DFT results

| Compound | Symmetry | Case | Theory | Result |
|---|---|---|---|---|
| urea phase IV (CH$_{4}$N$_{2}$O) | - | at 0.5 GPa | rVV10 | cell length c 4.697 Å; crystal density 1.594 g/cm^3; mean nearest-neighbour (NN) spacing 1.084 Å; min. N–1NN distance 1.020 Å; largest N–ligand distance in the first coordination shell 1.020 Å |
| Ba2Sr2Zn | I4/mmm | +0.75% uniaxial strain along [100] | DFT-r2SCAN | cell length c 27.70 Å; crystal density 3.497 g/cm^3; mean nearest-neighbour (NN) spacing 3.792 Å; min. Zn–1NN distance 3.528 Å; largest Zn–ligand distance in the first coordination shell 3.528 Å; average transverse strain -0.208 % |